Crystal & Symmetry & Theory & n-type DOS effective mass [m_0] & Conduction band effective density of states N_c at 300 K [cm⁻³] & Energy difference between the first and second conduction bands [eV] & Hole mass [m_0] & Density-of-states mass m_d* for holes [m_0] & Effective density of states in the valence band at 300 K [cm⁻³] \\
\hline
Cs2SeS4 & C2/m, no. 12 & r2SCAN+rVV10 & 0.71 & 1.5e+19 & 0.39 & 0.96 & 4.0 & 2e+20 \\